Computed values

At the HSE level, a Ge dangling bond (backed by three O) with B in place of the Ge near the interface of GeO2 on Ge(001) (d_int = 3.6 Å (in a-GeO2, from interface #2)) (remark: one site in one model; a nearby site is lower; a lower state of another sort isn't counted; not checked against measurements) shows a passivation reaction energy (negative if exothermic) exchanging atoms with α-rhombohedral B and Ge (Fermi level at mid-gap of Ge) of -3.57 eV.